Calculated properties

We ran HSE on an O vacancy near the interface of amorphous Al2O3 on amorphous InGaZn4O7 (1.9 Å into the amorphous Al2O3 from interface 1) (remark: one site in one model; shallow levels aren't counted; a lower structure may be missing) and found that its Fermi-level-independent charge state in the band gap of amorphous InGaZn4O7 is 2 e.
When an O vacancy with added 2 F near the interface of amorphous HfO2 on amorphous InGaZn4O7 (0.9 Å into the amorphous InGaZn4O7 from interface 2) is calculated with HISS (remark: one site in one model; shallow levels aren't counted), the Fermi-level-independent charge state in the band gap of amorphous InGaZn4O7 is 0.00 e.